DFT results

Within HSE06 on r2SCAN geometries, an H atom (neighbours Ga at 1.62 Å (which has 4 O), Ga at 1.70 Å (4 O); nearest O at 2.36 and 2.55 Å) at an O vacancy holding one H (charge -1; as H on metal; the missing O was bonded to 3 Ga; nearest metals Ga at 1.6 Å, Ga at 1.9 Å, Ga at 2.4 Å, Ga at 3.2 Å and Ga at 3.5 Å) in amorphous Ga2O3 (remark: such values missed their lab check, which had only other elements; a learned potential made the glass; metals trap two of the electrons, and in HSE06 such forms are almost never as stable as charge +1) is found to have a quadrupole coupling C_Q of ²H of 0.093 MHz and a field-gradient asymmetry η of 0.31.

Within r2SCAN-D4//ωB97X-D3(BJ), the gas-phase dissociative electron attachment e⁻ + TiCl(OEt) → Ti(OEt)⁻ + Cl (remark: not checked against measurements) is found to have a thermochemical threshold energy at 0 K of 4.74 eV.

Within PBE0-D3(BJ)/SMD//B3LYP-D4, Al–O bond cleavage in AlF2(H2O)-OAl(OH)2(H2O) (a cluster model of Al2O3) by HCl in aqueous solution (via initial addition of the incoming ligand to the metal, 1 M etchant as a preformed complex, 3 added explicit waters) (remark: this method missed its lab check; the change with temperature is unreliable; the metal has fewer neighbors than in many solids, so may react far more easily than its film; the metal may hold too few waters; ωB97M-V's barriers on metals are below measured ones; forms with a further bridge, which can be much lower, were left out) is found to have a log10 of the Eyring rate per bond in s⁻¹ (80 °C, 1 mol/L of preassociated etchant) of 5.3.

Within HSE06 hybrid DFT, the N_{i} defect in monoclinic zirconium(IV) oxide (charge +2, spin 1/2, about C1 symmetry, nucleus: O with 1 N at 1.36 Å and 3 Zr at 2.26 to 2.44 Å, 1.36 Å from the atom with the most spin) is found to have an isotropic ¹⁷O hyperfine coupling a of -14.6 MHz, an axial ¹⁷O hyperfine coupling b (A∥ = a + 2b) of -22.7 MHz, a quadrupole coupling eQVzz/h of ¹⁷O of -11.9 MHz, a field-gradient asymmetry η of 0.39, a net spin on the atom (in its Voronoi cell) of 0.117 electrons and a net s spin on the atom (in its PAW sphere) of 0.002 electrons.

Ti_4 cluster on the clean TaC(100) surface (before reaction with the surface) was studied in r2SCAN+rVV10 (remark: this method missed its lab check; its magnetic state differs between methods), where its energy of the heaped or upright form less the flat-lying form equals 2.73 eV.

3C-SiC (F-43m) with Al on 1.56% of the C sites (7.6×10²⁰ cm⁻³) (periodic array of neutral dopants, at the undoped r2SCAN lattice, no spin-orbit coupling) was studied in TASK on r2SCAN geometries (remark: not checked against measurements), where its dopant scattering potential for holes (rms matrix element times cell volume, between states 0.62 Å⁻¹ apart and 0.14 eV from the band edge) equals 25 eV Å³.

Within binary-encounter-Bethe (BEB) theory on Hartree-Fock orbitals with an ωB97M-V threshold, gaseous ZrCp(OH)3 (name: (cyclopentadienyl)trihydroxozirconium) (remark: not checked against measurements; Hartree-Fock's electronic state may differ from DFT's) is found to have an electron-impact ionization rate coefficient (Maxwellian electrons, kT = 2 eV) of 5.3e-16 m³/s, an electron-impact ionization rate coefficient (Maxwellian electrons, kT = 3 eV) of 3.9e-15 m³/s, an electron-impact ionization rate coefficient (Maxwellian electrons, kT = 5 eV) of 2.4e-14 m³/s and an electron-impact ionization rate coefficient (Maxwellian electrons, kT = 10 eV) of 1.3e-13 m³/s.

Hf grown pseudomorphically on Nb(100) (2 monolayers) was studied in r2SCAN+rVV10, where its work function equals 3.92 eV, its shortest distance from the first layer to substrate Nb equals 2.99 Å, its Bader charge per atom of the first layer equals 0.51 e, its magnitude of the top layer's Hirshfeld spin moment per atom equals 0.39 μB and its top layer's d-band centre relative to the Fermi level equals 1.78 eV.

Within r2SCAN+rVV10, antipolar o-ZrO2 (Pbca) with 12.5% Bi cation substitution compensated by 3.12% vacancies on the O sublattice (zero pressure, one Zr28Bi4O62 SQS) (remark: not checked against measurements) is found to have an energy relative to the polar Pca21 phase of 1.4 meV per formula unit.

dissociative ionization of gas-phase HfCl3I by electron impact to give HfCl3⁺ + I + 2e⁻ was studied in r2SCAN-D4//ωB97X-D3(BJ) (remark: not checked against measurements), where its thermochemical threshold energy at 0 K equals 11.48 eV.

The reaction O-H* + Ru(tmm)(CO)3 → O-Ru(CO)3(tmm·H)* (Ru(tmm)(CO)3 = tricarbonyl(trimethylenemethane)ruthenium) at a full inhibitor layer of HCOOH (bound by HCOOH + OH* → CHO2* + H2O; 1.4 per nm²), less one molecule per cell, on methylated amorphous SiO2 with 2.8 × 10¹⁴ Si-CH3/cm² and 1.4 × 10¹⁴ OH/cm² (SiOCH model) (cell footprint 1.45 nm², gas pressure set to 10 Pa) was studied in transition-state theory on optB88-vdW//r2SCAN+rVV10 (remark: not checked against measurements; one patch of a glass that a learned potential made; the slab may have a lower form; with estimated vibrations), where its log10 of the rate constant of the reaction from the adsorbed state in s⁻¹ (250 °C) equals -11.3.

Within ωB97X-D3(BJ), the protolytic elimination of CH3CHCH2 from Ir(CH2CHCH2)(CO)3 + HCl to form IrCl(CO)3 in the gas phase is found to have an activation entropy at 298 K and 1 bar (from separated reactants, singlet path) of -139.6 J/(mol K) and a zero-point contribution to the activation enthalpy (from separated reactants, singlet path) of -2.1 kJ/mol.

Within ωB97M-V//PBE0-D3(BJ), the gas-phase reaction SiH3(SH) → SiH2 + H2S (remark: not checked against measurements) is found to have a reaction enthalpy at 298 K of 270.7 kJ/mol, a Gibbs energy of reaction at 298 K and 1 bar of 229 kJ/mol, a Gibbs energy of reaction at 500 K and 1 bar of 200 kJ/mol and a Gibbs energy of reaction at 700 K and 1 bar of 173 kJ/mol.

Within LAK on r2SCAN geometries, an O atom (bonded to 1 In and 3 Zn; 3.13 Å from the defect) at interstitial H (charge -1; as H on metal; nearest metals Zn at 1.7 Å, In at 1.9 Å, Zn at 2.6 Å, Zn at 2.8 Å and Zn at 3.2 Å) in amorphous In-Zn oxide (In:Zn = 1:3) (remark: such values missed their lab check; a learned potential made the glass; usually not the lowest form at this charge; the sign means little, as η is near 1) is found to have a quadrupole coupling C_Q of ¹⁷O of -1.40 MHz.

Within r2SCAN + spin-orbit coupling + Boltzmann transport with a constant mean free path, tetragonal SrPdSn3 [I4mm, No. 107] (r2SCAN-relaxed structure) (remark: not checked against measurements) is found to have a transverse orbital magnetoresistance Δρ/ρ (averaged over three axes, with field times mean free path at 100 T nm) of 2.3 %, a transverse orbital magnetoresistance Δρ/ρ (averaged over three axes, with field times mean free path at 1000 T nm) of 56 %, a longitudinal orbital magnetoresistance Δρ/ρ (averaged over three axes, with field times mean free path at 100 T nm) of 1.3 % and a longitudinal orbital magnetoresistance Δρ/ρ (averaged over three axes, with field times mean free path at 1000 T nm) of 22 %.

Within PBEsol (partly with r2SCAN force constants) + T-matrix and Boltzmann transport, the As_{O} defect in c-diindium trioxide (q = +1, As relaxed off-site, no electron–phonon scattering, defect density 1e20 cm⁻³) (remark: the same calculation in r2SCAN missed its lab check on dopants that give free carriers; the defect's scattering is probably a little low) is found to have a reduction of the lattice thermal conductivity at 300 K of 29 % and an added thermal resistivity at 300 K of 32 m K/kW.

Within optB88-vdW//rev-vdW-DF2, SiClI on tetragonal MoSi2(112) with Si termination (remark: the same calculation in rev-vdW-DF2 missed its lab check) is found to have a formation energy (against HCl(g), SiH4(g), HI(g) and H2(g)) of -2.43 eV.

Within optB88-vdW//rev-vdW-DF2, the reaction Si3H8* → SiH3SiHSiH3* + H* on Si-terminated Mo3Si(110) (remark: not checked against measurements; an adsorbate has partly split) is found to have a reaction energy (each species adsorbed separately) of -0.10 eV.

The reaction HfCl4 → HfCl3* + Cl* at a full inhibitor layer of trichloro(propyl)silane (bound by Si(nPr)Cl3 → SiC3H7Cl* + 2 Cl*; 1.3 per nm²) on clean Ru(0001) surface (1.57 nm² surface unit cell) was studied in rev-vdW-DF2//r2SCAN+rVV10 (remark: not checked against measurements; a higher saddle may lie on the way; the inhibitors move aside, over an unknown barrier), where its transition-state energy (relative to the separated reactants) equals -1.68 eV, its activation barrier (from the adsorbed state) equals 0.31 eV and its shift of the transition-state energy by the inhibitor (inhibited less uninhibited surface, each at its best site) equals 0.65 eV.

Within HSE06 hybrid DFT, orthorhombic LaPdSn [Pnma, No. 62] (structure optimized with r2SCAN, axes chosen so that c > a > b) is found to have a ballistic conductance per area (across the (001) plane) of 0.285 ×10¹⁵ S/m², a ballistic conductance per area (across the (100) plane) of 0.305 ×10¹⁵ S/m², a ballistic conductance per area (across the (010) plane) of 0.448 ×10¹⁵ S/m², a ballistic conductance per area (across the (110) plane) of 0.408 ×10¹⁵ S/m², a ballistic conductance per area (across the (101) plane) of 0.309 ×10¹⁵ S/m² and a ballistic conductance per area (across the (011) plane) of 0.421 ×10¹⁵ S/m².

Within GGA-PBEsol, the band of the antisymmetric Si-C stretch of CH3 bonded to Si (mixed with the rock of CH3 bonded to Si; one mode per cell) at the reacting site after the step SiMe3(NMe2) → SiMe3* + NMe2* on bare AlN(10-10) (0.9 nm² supercell) (remark: not checked against measurements; the product may have lower forms) is found to have an infrared intensity (per cell, field normal to the surface) of 0.0 km/mol.

Within B2GP-PLYP-D3(BJ)//ωB97X-D3(BJ), the gas-phase EI fragmentation of (InBr3)2 giving [InBr3]⁺ + InBr3 + 2e⁻ (remark: not checked against measurements) is found to have a thermochemical threshold energy at 0 K of 11.49 eV.

a single Cu adatom on Ge(100)-(2×1):H (1 H per Ge dimer atom) (before reaction with the surface) was studied in r2SCAN+rVV10 (remark: this method missed its lab check; an atom lies within the surface), where its binding energy against the free atom (positive if bound) equals 1.97 eV.

Within HSE06 hybrid DFT, an interstitial O2 molecule in amorphous InGaZnO4 (at a site beside a void where it rests at charge 0 as a triplet O2 molecule, with O bonded to In at 2.62 Å, and O bonded to no metal) (remark: a learned potential made the glass; not checked against measurements, and a related check on crystals missed; one site in one model; includes a lasting rearrangement of the glass) is found to have a transition level below conduction band (0/-2) of 0.69 eV and a transition level below conduction band (-1/-2) of 0.73 eV.